In-doped Σ17(410)[001] symmetric tilt grain boundary in fcc Cu, one solute atom per 0.79 nm² by r2SCAN meta-GGA (remark: not checked against measurements) => free-surface segregation energy, ΔE<sub>seg</sub>^FS, relative to substitutional solute in bulk Cu, for the lowest-energy site on either fracture surface (negative = segregation favored) -1.34 eV